First-principles data

According to r2SCAN+rVV10, amorphous Si₀.₇₄B₀.₂₆O₀.₄₄₇N₀.₉₄₉ (remark: a learned potential made the glass) has a density of 2.699 g/cm³, a Young's modulus of 176.200 GPa, a mean coordination of the cations of 3.711, a mean bond length of 1.656 Å and a formation energy of -1.514 eV/atom. According to r2SCAN+rVV10, amorphous Si63Ca37 oxynitride with 48% N (remark: a learned potential made the glass) has a density of 2.90 g/cm³. According to r2SCAN+rVV10, amorphous Ta57Ge43 oxide (remark: a learned potential made the glass) has a density of 5.926 g/cm³, a Young's modulus of 68.296 GPa, a mean coordination of the cations of 4.968, a mean bond length of 1.878 Å and a formation energy of -2.498 eV/atom. According to r2SCAN+rVV10, amorphous Zn56Ga26Sn18 oxide (remark: a learned potential made the glass) has a density of 5.86 g/cm³.